1. CdHg3S3Se (Amm2): HSE06 calculated smallest direct gap 0.506 eV
2. Ba3SrSn4O12 (Pmm2): HSEsol calculated smallest direct gap 2.808 eV